[HSE06 ΔSCF on r2SCAN+rVV10 geometries] pristine p(2×2)-reconstructed Si(100) with buckled dimers, surface Si atom (bonded to 3 Si, and to F of the adsorbate; 0.3 Å below the adsorbate-free surface's top heavy atom) beside reacted SiF4 (split into F3Si (on Si) and F (on Si)), adsorbed at an areal density of 0.85/nm² (remark: its lab check passed, but had no case like this; other products may be lower): Si 2p3/2 BE (vs. E_vac of the adsorbate-free surface, one-point calibration to experiment) = 105.47 eV, ΔBE(Si 2p3/2) vs. the substrate peak = 1.18 eV